Calculated properties

formula	system	functional	remark	cell parameter a [Å]	b lattice parameter [Å]	c-axis length [Å]
Pca2₁ Hf0.5Zr0.5O2	(101) layer biaxially strained by -3%, one Hf16Zr16O64 quasirandom cell, no configurational averaging	r2SCAN meta-GGA	not checked against measurements	5.266	4.899	5.073
polar orthorhombic (Pca21) Hf0.5Zr0.5O2 with Y on 6.25% of the cation sites and compensating vacancies on 1.56% of the O sites	(001) layer biaxially strained by +3%, one Hf15Zr15Y2O63 quasirandom cell, no configurational averaging	DFT (PBEsol)	not checked against measurements	5.411	5.201	4.998